## V_O in TiN(001)/m-HfO$_2$(010)/TiN(001) with 7.5 additional O/nm², 1.6 Å from the electrode's outer plane at interface 1, at a site bonded to 1 Hf + 1 Ti, 9.4×10¹³ per cm²
DFT (r2SCAN) results
remark: one site in one model; only metastable here; not checked against measurements
ΔE$_f$ at the gate-electrode Fermi level, O$_2$ molecules as reference: 3.84 eV
scavenging energy to move this site's O into the electrode (negative if favourable), on an inner site of the electrode's N, which is pushed towards the interface or into it: 3.14 eV
energy change on transferring O from this site to a pre-existing N vacancy in the gate metal (negative if favorable): -1.34 eV
energy cost of taking O from this site to the nearer interface (negative = energy gain): 1.53 eV